Simulation summary

1. InAlAsSb [Pmm2, No. 25]: GGA-PBE frequency of the lowest Γ-point optical mode (negative values denote imaginary frequencies) 54.48 cm-1
2. SnSi5C6 [P3m1]: SevenNet-0 (machine-learned potential) frequency of the lowest Γ-point optical mode (negative values denote imaginary frequencies) 85.64 cm-1
3. γ-CuBr [F-43m], +2% biaxial strain in the (001) plane: rev-vdW-DF2 frequency of the lowest Γ-point optical mode (negative values denote imaginary frequencies) 122.3 cm-1
4. Al4Se3S [P3m1]: SevenNet-0+D3(BJ) (machine-learned potential) frequency of the lowest Γ-point optical mode (negative values denote imaginary frequencies) 18.45 cm-1
5. BaCaTi2O6 [I4mm, No. 107]: MACE-MPA-0+D3(BJ) (machine-learned potential) (remark: doubtful: it relaxed to a cell whose proportions differ from the given one's by over 8%) frequency of the lowest Γ-point optical mode (negative values denote imaginary frequencies) -85.41 cm-1
6. CdH2O2, sheet: PET-OMat-S (machine-learned potential) frequency of the lowest Γ-point optical mode (negative values denote imaginary frequencies) 205.6 cm-1
7. KAgGeF6 [F-43m, No. 216], on the lattice of KAgSiF6: GGA-PBE frequency of the lowest Γ-point optical mode (negative values denote imaginary frequencies) -67.95 cm-1, mean electronic dielectric constant ε∞ 2.311, direction-averaged n(0) 1.520, ne − no 0.000
8. Al2PAs [R3m, No. 160], +1.5% biaxial strain in the (0001) plane: GGA-PBEsol frequency of the lowest Γ-point optical mode (negative values denote imaginary frequencies) 86.79 cm-1, mean electronic dielectric constant ε∞ 8.990
9. NaLiZr4O8 [F-43m, No. 216]: PET-OMat-S (machine-learned potential) frequency of the lowest Γ-point optical mode (negative values denote imaginary frequencies) 86.82 cm-1
10. bromargyrite (AgBr), -0.5% biaxial strain in the (111) plane: GFN1-xTB (tight binding) frequency of the lowest Γ-point optical mode (negative values denote imaginary frequencies) 64.41 cm-1
11. rock-salt LaAs, -1.2% biaxial strain in the (001) plane: PBE+D3(BJ) frequency of the lowest Γ-point optical mode (negative values denote imaginary frequencies) 129.9 cm-1
12. Na4HgAs2 [R-3m, No. 166]: r²SCAN frequency of the lowest Γ-point optical mode (negative values denote imaginary frequencies) 31.90 cm-1